At the PBEsol level, a thin (100)-oriented layer of V2Al3 (about 9 Å thick ({310} on the underlying cubic axes), with Ga for the outermost Al) shows a work function φ of 4.0 eV. According to rVV10, a substitutional P impurity at the S site (next to 3 Mo) in WMoSTe3 [P3m1] (1 in 6) has a substitutional energy of 1.3 eV.